Calculated properties

formula, symmetry, theory, result, measured
EuGaGe, P63/mmc, r2SCAN, calculated density 7.04 g/cm^3; E_coh 3.67 eV atom⁻¹; density of states at the Fermi level 0.53 per eV per atom, -
sodium yttrium carbonate, P-42m, r2SCAN, calculated density 2.36 g/cm^3; decomposition energy (negative if stable) 93 meV atom⁻¹; E_coh 5.93 eV atom⁻¹, -
BiXeF7, P2_1/m, r2SCAN, calculated density 4.09 g/cm^3; decomposition energy (negative if stable) 46 meV atom⁻¹; E_coh 2.43 eV atom⁻¹, -
SrZn2Sb2, P-3m1, r2SCAN+rVV10, calculated density 5.73 g/cm^3; decomposition energy (negative if stable) -34 meV atom⁻¹; E_coh 2.77 eV atom⁻¹; density of states at the Fermi level 0.01 per eV per atom, -
P4S3Cl2, P2_1/m, r2SCAN+D4, calculated density 1.99 g/cm^3; decomposition energy (negative if stable) 87 meV atom⁻¹, -
LiYTe2, I4_1/amd, r2SCAN, calculated density 5.00 g/cm^3; decomposition energy (negative if stable) 26 meV atom⁻¹; E_coh 4.07 eV atom⁻¹, -
alpha-triphosphorus pentanitride, C2/c, r2SCAN, calculated density 2.74 g/cm^3; decomposition energy (negative if stable) -158 meV atom⁻¹; E_coh 4.68 eV atom⁻¹, "P3N5 (γ, Imm2): density = 3.65 g/cm³"
Y2Cu2Tl, Cmmm, r2SCAN, calculated density 7.87 g/cm^3; decomposition energy (negative if stable) -8 meV atom⁻¹; E_coh 3.99 eV atom⁻¹; density of states at the Fermi level 0.72 per eV per atom, -
Ni2PdF6, P4_2/mnm, r2SCAN, calculated density 5.20 g/cm^3; decomposition energy (negative if stable) 13 meV atom⁻¹; E_coh 4.04 eV atom⁻¹, -
LuFe2Ga8, I4/mmm, r2SCAN, calculated density 7.07 g/cm^3; E_coh 3.35 eV atom⁻¹; density of states at the Fermi level 0.266 per eV per atom, -
BeH(BH4), I212121, r2SCAN, calculated density 0.68 g/cm^3; E_coh 3.20 eV atom⁻¹, -
Ca3CrN3H, P6_3/m, PBE, calculated density 3.12 g/cm^3; decomposition energy (negative if stable) -4 meV atom⁻¹; E_coh 4.40 eV atom⁻¹, -
LiBaBi, P-62m, r2SCAN, calculated density 5.74 g/cm^3; decomposition energy (negative if stable) 54 meV atom⁻¹; E_coh 2.95 eV atom⁻¹, -
TaWB4, P-6m2, r2SCAN, calculated density 11.34 g/cm^3; E_coh 7.11 eV atom⁻¹; density of states at the Fermi level 0.48 per eV per atom, -
Tl3La2Br15, R32, r2SCAN+rVV10, calculated density 2.82 g/cm^3; decomposition energy (negative if stable) 115 meV atom⁻¹; E_coh 3.04 eV atom⁻¹, -
Li7YbBi3, I4mm, r2SCAN+rVV10, calculated density 6.03 g/cm^3; decomposition energy (negative if stable) 49 meV atom⁻¹; E_coh 2.58 eV atom⁻¹; density of states at the Fermi level 0.03 per eV per atom, -